First-principles data

DFT-r2SCAN predicts that zinc blende GaN with Er on 25% of the cation sites (stress-free, one quasi-random Ga36Er12N48 cell) (remark: not checked against measurements) has a unit-cell parameter a of 4.674 Å.

harmonic transition-state theory on rev-vdW-DF2 gives the surface reaction NH3_ads + O_ads → NH2_ads + OH_ads on Si-terminated NbSi2(10-12) (remark: this method missed its lab check on barriers; the surface itself rearranges; the barrier may be too low, as DFT didn't follow the whole path) a base-10 logarithm of the per-site forward rate constant in s⁻¹ at 200 °C and unit coverages of 6.3, a base-10 logarithm of the per-site forward rate constant in s⁻¹ at 300 °C and unit coverages of 7.3 and a base-10 logarithm of the per-site forward rate constant in s⁻¹ at 400 °C and unit coverages of 8.0.

DFT-r2SCAN gives interstitial Si in ferroelectric LiTaO3 in R3c (remark: the guest may have taken a host atom's site) a r_min(Si–O), charge state q = +4 of 1.78 Å.

harmonic transition-state theory on optB88-vdW//rev-vdW-DF2 gives the reaction Ti(CH3CH(CH3)O)3* → Ti(CH3CH(CH3)O)2* + CH3CH(CH3)O* on Al-terminated γ-TiAl(110) (remark: the same calculation in rev-vdW-DF2 missed its lab check on barriers; the program warned about an electronic state) a log10 of the forward rate constant in s⁻¹ at 200 °C of 2.7, a log10 of the forward rate constant in s⁻¹ at 300 °C of 4.3, a log10 of the forward rate constant in s⁻¹ at 400 °C of 5.5 and a log10 of the reverse rate constant in s⁻¹ at 300 °C, per site at unit coverages of 8.8.